a-Si3N4 with 4.3 NH2/nm² and 4.3 NH/nm², reaction N-H* + Ru(C6H6)(chd) → N-Ru(C6H6)(chd·H)* (Ru(C6H6)(chd) = (benzene)(1,3-cyclohexadiene)ruthenium), lateral cell area 1.16 nm², under 10 Pa of gas by transition-state theory on optB88-vdW//r2SCAN+rVV10 (remark: r2SCAN+rVV10 missed its lab check on sticking probabilities; a lower path may exist; its edge-sharing tetrahedra may be unusually reactive; one patch of a glass that a learned potential made; other bonds change too; the slab has a lower form) → Arrhenius E_a of the reaction from the adsorbed state at 250 °C 1.52 eV, log k (base 10, k in s⁻¹) for the surface reaction from the adsorbed state at 250 °C -1.4, common logarithm of the rate coefficient for the reverse process (per second) at 250 °C 7.1, log10 of the forward turnover frequency in s⁻¹ at 250 °C, neglecting the reverse reaction -6.2
Pd(acac)2 on the hydroxylated α-Al2O3(0001) surface with 15.3 bridging OH per square nanometre, coverage 0.73 × 10¹⁴ cm⁻², molecular state by RPBE-D3//r2SCAN+rVV10 (remark: not checked against measurements) → adsorbate binding energy E_b (more negative = stronger binding) -1.68 eV
single aluminum adatom on the clean (100) surface of silicon with a p(2×2) buckled-dimer reconstruction by transition-state theory on rev-vdW-DF2 with r2SCAN+rVV10's prefactor (remark: the same calculation in r2SCAN+rVV10 missed its lab check on barriers) → hopping rate per path in the second easiest direction at 25 °C 37000 s⁻¹, hopping rate per path in the second easiest direction at 100 °C 1.9e+06 s⁻¹, hopping rate per path in the second easiest direction at 250 °C 1.6e+08 s⁻¹, hopping rate per path in the second easiest direction at 400 °C 1.9e+09 s⁻¹
a-HfO2 slab with 6.7 surface OH per nm², reaction Ru(tmm)(CO)3 → Ru(tmm)(CO)2* + CO (Ru(tmm)(CO)3 = tricarbonyl(trimethylenemethane)ruthenium) at a full inhibitor layer of bis(dimethylamino)dimethylsilane (bound by SiMe2(NMe2)2 + H* → SiC4H12N* + C2H7N; 1.7 per nm²), less one molecule per cell,, lateral cell area 1.19 nm², under 10 Pa of gas by transition-state theory on ωB97M-V//r2SCAN+rVV10 (remark: not checked against measurements; a spectator ligand has slipped on or left its metal; one patch of a glass that a learned potential made; with estimated vibrations) → Arrhenius E_a of the reaction from the adsorbed state at 250 °C 1.77 eV, log k (base 10, k in s⁻¹) for the surface reaction from the adsorbed state at 250 °C -3.9, common logarithm of the rate coefficient for the reverse process (per second) at 250 °C 3.0, log10 of the reaction probability at 250 °C -11.9
O2 on P's site in free-standing monolayer phosphorene by dielectric-dependent range-separated hybrid r2SCAN (remark: such values missed their lab check) → (+/0) charge transition level above the VBM 0.19 eV, (+/0) charge transition level below the CBM 1.96 eV, ε(+1/0) − E_vac -5.56 eV, (0/−) charge transition level above the VBM 1.56 eV, (0/−) charge transition level below the CBM 0.59 eV, ε(0/-1) − E_vac -4.20 eV
gaseous Mo(dmae)⁻, quintet, rearranged, anion of: (2-dimethylaminoethoxo)molybdenum by r2SCAN-D4//ωB97X-D3(BJ) (remark: a ground state's spin is unsure) → spin-state splitting E_el(septet) − E_el(quintet) -0.11 eV
the reaction Ni(CH2CHCH2)2* → Ni(CH2CHCH2)(CH2CCH2)* + H* on Si-terminated NiSi2(111) by rev-vdW-DF2 (remark: this method missed its lab check; the barrier may be too low, as DFT didn't follow the whole path) → energy barrier for the surface reaction from the adsorbed initial state 1.43 eV, apparent activation energy relative to the gas-phase reactant -1.47 eV
wurtzite AlN with Sc replacing Al at the 180° domain wall on (10-10), zigzag IDB*, ε_xx = ε_yy = +2% with z along the polar axis, charge q = 0, 1 defect per 93 Å² of domain wall by PBEsol on r2SCAN+rVV10 geometries (remark: not checked against measurements) → domain-wall binding energy of the defect (positive = bound) 0.134 eV, defect energy offset between the two domains, magnitude 0.000 eV
BF2-OSi(OH)3 + H3O⁺ acid hydrolysis reaction in water (B-O cleavage, borosilicate glass cluster model), 3 extra explicit H2O, [etchant] = 1 M, associative pathway by ωB97M-V/C-PCM//B3LYP-D4 (remark: this method missed its lab check; probably too high, as the hydronium must stay beside the bond) → ΔG_RC relative to isolated reactants (T = 25 °C) 36.8 kJ/mol, free energy of TS1 (B–O formation with H transfer) relative to the isolated reactants at 25 °C 33.0 kJ/mol, Gibbs free energy of the first intermediate (adduct) relative to the separated reactants at 25 °C 20.2 kJ/mol, Gibbs free energy change from the separated reactants to the second intermediate, an adduct, at 25 °C 22.8 kJ/mol, Gibbs free energy of the product complex relative to the separated reactants at 25 °C 31.5 kJ/mol
Cu (Fm-3m), Cd on Cu's site at the extrinsic stacking fault on (111) by r2SCAN (remark: this method missed its lab check) → change in fault energy per 1% of sites, estimated for a dilute random solid solution -2.5 mJ/m²
N dangling bond (backed by three Ga) near the interface of Si3N4 on the polar faces of Al0.25Ga0.75N, 0.9 Å into the Al0.25Ga0.75N from interface 2, the N face, (000-1), of Al0.25Ga0.75N against Si3N4, total charge 0, reaction: N-H + H′2 → N-H′ + HH′ by HISS (remark: one path at one site in one model; an end point may not be fully relaxed; not checked against measurements) → E_rel of the initial state (ref. charge-neutral passivated site alone and free H2) 0.81 eV
gas-phase reaction cyclo[C(CH3)CH2CH2CH2CH2CH] → cyclo[C(CH3)CHCH2CH2CHCH] + H2 by CCSD(T)//PBE0-D3(BJ) (remark: the same calculation in ωB97M-V missed its lab check on main-group barriers) → activation enthalpy at 298 K (one step) 263.1 kJ/mol